reduced-density amorphous InGaZnO$_4$ (ρ = 5.53 g cm⁻³), O atom (neighbours Ga at 1.83 Å (which has 4 O), Zn at 1.91 Å (4 O), Zn at 1.97 Å (4 O); 2.53 Å from the defect) at an O vacancy (charge 0; the missing O was bonded to 2 In and 2 Zn; nearest metals In at 1.6 Å, In at 1.9 Å, Zn at 2.4 Å, Zn at 3.1 Å and Ga at 3.6 Å) by r2SCAN ΔSCF (remark: not checked against measurements; a learned potential made the glass) → XPS chemical shift ΔE$_b$ of the O 1s level relative to its mean in the defect-free film 0.00 eV
gaseous benzenethiol (PhSH), S atom (bonded to H and C), isolated gas-phase molecule by r2SCAN on r2SCAN+rVV10 geometries → ground-state q$_{Bader}$(S) 0.11 e, Q$_{Bader}$ of S (final state, incl. core-hole charge) 0.03 e
the reaction cyclo[C(CHCH2)CHCHCHCH]* → cyclo[C(CHCH)CHCHCHCH]* + H* on Mo(110) by harmonic transition-state theory on optB88-vdW//rev-vdW-DF2 (remark: the same calculation in rev-vdW-DF2 missed its lab check on barriers) → log10 k$_f$(200 °C) in s⁻¹ 5.9, log10 k$_f$(300 °C) in s⁻¹ 7.1, log10 k$_f$(400 °C) in s⁻¹ 8.0, log10 k$_b$ (s⁻¹ per site, unit coverages) at 300 °C 3.1
IrSi in Pnma, no. 62, N$_\text{i}$ defect, p(N$_2$) = 1 bar, compound formation neglected by PBEsol on rescaled r2SCAN geometries (remark: not checked against measurements) → log₁₀ solubility of N (N/host atomic ratio) at 100 °C -27.5, log₁₀ solubility of N (N/host atomic ratio) at 400 °C -17.4, log₁₀ solubility of N (N/host atomic ratio) at 800 °C -12.8
clean TiN(100), C atom (bonded to 3 H and N; one of 3 alike) of intact adsorbed NMe3, areal coverage of 0.86 per square nanometer by PBEsol ΔSCF on r2SCAN+rVV10 geometries (remark: not checked against measurements; the hole is probably overscreened in this small cell) → core-level C 1s binding-energy shift (relative to C bonded to 3 H and N in gaseous NMe3, after adding the adsorbate-free surface's work function) -1.50 eV
dissociation of adsorbed CH$_3$C(O)CHC(CH$_2$)O into adsorbed CH$_2$C(O)CHC(CH$_2$)O and H on Rh(211) by rev-vdW-DF2 → TS C···H distance (bond cleavage) 1.42 Å, absolute value of the transition-state imaginary frequency, frozen slab 774 1/cm, net Bader charge on the adsorbate in the activated complex -0.75 e, ΔZPE‡ (forward) -0.15 eV
gas-phase proton-transfer reaction In(CH$_3$)$_3$ + HI → In(CH$_3$)$_2$I + CH$_4$ by PBE0-D3(BJ)//ωB97X-D3(BJ) → enthalpy of reaction at 298 K -188.7 kJ/mol
NCO⁻ formation from gaseous TiCl$_3$(NCO) by electron-induced ion-pair dissociation, leaving TiCl$_3$⁺ by r2SCAN-D4//ωB97X-D3(BJ) (remark: not checked against measurements) → 0 K thermochemical threshold energy 9.54 eV
ion-pair dissociation of gaseous AuH into Au⁺ and H⁻ by electron impact by B2GP-PLYP-D3(BJ)//ωB97X-D3(BJ) (remark: not checked against measurements) → 0 K thermochemical threshold energy 11.68 eV
reaction Ru(Me-amd)2(CO)2* → Ru(Me-amd)2(CO)* + CO* on Ru(0001) precovered with 10.1 H per nm², 1.59 nm² cell, Me-amd: N,N'-dimethylacetamidinate by harmonic transition-state theory on optB88-vdW//rev-vdW-DF2 (remark: the same calculation in rev-vdW-DF2 missed its lab check on clean surfaces' barriers; the search may have missed a lower arrangement of the layer; may be too fast, as any rise to the separated fragments isn't counted) → log10 k$_f$(200 °C) in s⁻¹ 10.0, log10 k$_f$(300 °C) in s⁻¹ 10.4, log10 k$_f$(400 °C) in s⁻¹ 10.7
polar orthorhombic (Pca21) HfO2, (111) film at +1% biaxial strain, uniform polarization reversal with the polar and spacer layers swapping roles by DFT (r2SCAN) (remark: the same calculation in r2SCAN+rVV10 missed its lab check; real films switch at far lower fields) → intrinsic coercive field from max. dE/dP along the path, forward switching 13.1 MV/cm, intrinsic coercive field from the maximum slope of the switching path, backward 13.2 MV/cm
the gas-phase reaction AlMe2(NMe2) → AlMe(NMe2) + Me by a collision-limit estimate on PBE0-D3(BJ) (remark: not checked against measurements) → log10 of an upper bound on the high-pressure rate constant in s⁻¹ at 200 °C -18.8, log10 of an upper bound on the high-pressure rate constant in s⁻¹ at 300 °C -12.3, log10 of an upper bound on the high-pressure rate constant in s⁻¹ at 400 °C -7.7
Si(100)-(2×1), with one OH and one H on each dimer, and every OH on the same side of the row, reaction O-H* + MoO2Cl2 → O-MoO2Cl* + HCl (first ligand exchange), 1.18 nm² cell by HSE06-D3(BJ)//r2SCAN+rVV10 (remark: r2SCAN+rVV10 missed its lab check on barriers) → transition-state energy relative to the adsorbed state 0.75 eV, transition-state energy relative to the separated reactants -0.30 eV, reverse reaction barrier relative to the adsorbed product state 0.16 eV, overall kinetic barrier for reaction and desorption (largest cumulative climb between any state and a later one) 0.75 eV
amorphous InGaZnO_x (In/Ga/Zn molar ratio 2/1/2), In atom (bonded to 5 O; 3.31 Å from the defect) at interstitial H (charge -1; as H on metal; nearest metals In at 1.8 Å, In at 2.0 Å, In at 3.0 Å, Ga at 3.0 Å and Zn at 3.2 Å) by LAK on r2SCAN geometries (remark: such values missed their lab check, which had only other elements; a learned potential made the glass; usually not the lowest form at this charge) → C_Q (e²qQ/h) of ¹¹⁵In -175 MHz
the aqueous cleavage of the Si-N bond of Si(OH)2-NH in the ring Si(OH)2NH(SiH2NH)2 (a cluster model of silicon nitride) by OH⁻, 3 further explicit waters, etchant at 1 mol/L, associative path by LC-ωPBE-D3(BJ)/SMD//B3LYP-D4 (remark: this method missed its lab check; the change with temperature is unreliable; ωB97M-V's Si-N barriers are far below those from measured etch rates) → log10 of the Eyring rate constant per bond (s⁻¹) at 80 °C and 1 M etchant 2.8
gaseous InCl2 by PBE0-D3(BJ) → dipole moment 2.57 D, HOMO level -7.11 eV, calculated HOMO/LUMO gap, ΔE$_H$-L 2.65 eV, zero-point energy (ZPE) 4.5 kJ/mol, standard-state entropy at 298 K 312 J/(mol K), harmonic vibrational frequency of the most intense IR band 349 1/cm